Calculated properties

| compound | theory | remark | ΔE_rxn (species adsorbed separately) [eV] |
|---|---|---|---|
| Ta(CH3)Cl2* → Ta(CH3)Cl* + Cl* on the N-terminated ε-TaN(10-11) surface | RPBE//rev-vdW-DF2 | this method puts whole depositions too far uphill | -0.56 |